According to PBEsol with a finer k-mesh on r2SCAN+rVV10 geometries, a shorted MIM capacitor with a wurtzite Al0.67Sc0.33N(0001) dielectric and Pd(001) electrodes (film: 8 cation layers, single domain, alloy ordering: zigzag minority-cation chains, electrodes: FCC Pd strained to film, interfaces: abrupt) (remark: the same calculation in HSE06 missed its lab check; the electrode is strained by up to 6.7%; an electrode reconstructed) has an n-type SBH (polarization away from the interface) of 1.69 eV, a Schottky barrier for electrons ΦBn (P toward the contact) of 1.20 eV, an EF − EV at the interface that the polarisation points away from of 0.95 eV and a hole Schottky barrier height with polarization pointing toward the interface of 1.45 eV.
At the RPBE on r2SCAN+rVV10 geometries level, a PbZr0.5Ti0.5O3(001) thin-film capacitor (polar tetragonal P4mm phase) with Rh-terminated RhAl(001) electrodes at zero bias (short circuit) (17 cation planes thick, ending in PbO, ordered alloy, CsCl-type RhAl strained to fit the film, abrupt single-domain model) (remark: the same calculation in HSE06 missed its lab check; the electrode is strained by up to 5.2%) shows an n-type SBH (polarization away from the interface) of 1.29 eV, a Schottky barrier for electrons ΦBn (P toward the contact) of 0.82 eV, an EF − EV at the interface that the polarisation points away from of 1.20 eV and a hole Schottky barrier height with polarization pointing toward the interface of 1.68 eV.
At the TASK on r2SCAN+rVV10 geometries level, a shorted FeCAP made of (001)-oriented Pca21 Hf0.5Zr0.5O2 and (100)-oriented, oxygen-terminated IrO2 electrodes (8 cation planes thick, ordered alloy, rutile IrO2 strained to fit the film, abrupt single-domain model, polarization counted from cubic fluorite, with 1/2 N added for each outermost cation at its top interface, polarized away from the top interface) (remark: the same calculation in HSE06 missed its lab check; an electrode reconstructed) shows an n-type SBH (polarization away from the interface) of 3.51 eV, a Schottky barrier for electrons ΦBn (P toward the contact) of 2.05 eV, an EF − EV at the interface that the polarisation points away from of 1.79 eV and a hole Schottky barrier height with polarization pointing toward the interface of 3.25 eV.
At the PBEsol with a finer k-mesh on r2SCAN+rVV10 geometries level, a short-circuited Pt(111)/Hf0.5Zr0.5O2(111)/Pt(111) capacitor with the film in the ferroelectric Pca2_1 phase (6 cation planes thick, ordered alloy, fcc Pt strained to fit the film, abrupt single-domain model, polarization counted from cubic fluorite, with Al in place of all the outermost cations and 1/2 O removed for each outermost cation at its top interface, polarized away from the top interface) (remark: the same calculation in HSE06 missed its lab check; an electrode reconstructed) shows an n-type SBH (polarization away from the interface) of 2.10 eV, a Schottky barrier for electrons ΦBn (P toward the contact) of 2.05 eV, an EF − EV at the interface that the polarisation points away from of 1.87 eV and a hole Schottky barrier height with polarization pointing toward the interface of 1.92 eV.
At the TASK on r2SCAN+rVV10 geometries level, (001)-oriented polar orthorhombic ZrO2 (space group Pca2_1) between short-circuited (110)-oriented tantalum electrodes (8 cation layers thick, bcc Ta strained to match the film, single domain with abrupt interfaces, polarization relative to cubic fluorite) (remark: the same calculation in HSE06 missed its lab check) shows a Schottky barrier for electrons ΦBn (P toward the contact) of 1.70 eV.
At the LDA on r2SCAN+rVV10 geometries level, a slab of hexagonal wurtzite Al0.86B0.14N(0001) in contact on both sides with the (0001) surface of short-circuited titanium electrodes (8-cation-layer film, minority cations ordered in zigzag chains, hcp-Ti electrodes strained to the film lattice, monodomain) (remark: the same calculation in HSE06 missed its lab check; an electrode reconstructed; an interface reacted) shows an n-type SBH (polarization away from the interface) of 1.35 eV, a Schottky barrier for electrons ΦBn (P toward the contact) of 1.37 eV, an EF − EV at the interface that the polarisation points away from of 2.79 eV and a hole Schottky barrier height with polarization pointing toward the interface of 2.78 eV.
According to r2SCAN+rVV10, the Al(111)/Al0.67Sc0.33N(0001)/Mo(110) capacitor, listed top to bottom, with wurtzite Al0.67Sc0.33N, short-circuited (8 cation planes thick, ordered alloy with zigzag chains of the rarer cation, bcc Mo and fcc Al strained to fit the film, abrupt single-domain model, polarized away from the top interface) (remark: the same calculation in HSE06 missed its lab check; an electrode reconstructed) has an n-type SBH (polarization away from the interface) of 1.01 eV, a Schottky barrier for electrons ΦBn (P toward the contact) of 1.46 eV, an EF − EV at the interface that the polarisation points away from of 2.40 eV and a hole Schottky barrier height with polarization pointing toward the interface of 1.95 eV.
At the RPBE on r2SCAN+rVV10 geometries level, a shorted MIM capacitor with a wurtzite Al0.67Sc0.33N(0001) dielectric and Pt(111) electrodes (8-cation-plane film, zigzag-chain ordered alloy, fcc Pt electrodes strained in-plane to match the film, sharp interfaces, single domain, Nb monolayer in place of the interfacial Pt plane of the top electrode, P directed away from the top interface) (remark: the same calculation in HSE06 missed its lab check; an electrode reconstructed) shows an n-type SBH (polarization away from the interface) of 0.71 eV, a Schottky barrier for electrons ΦBn (P toward the contact) of 2.05 eV, an EF − EV at the interface that the polarisation points away from of 2.35 eV and a hole Schottky barrier height with polarization pointing toward the interface of 1.01 eV.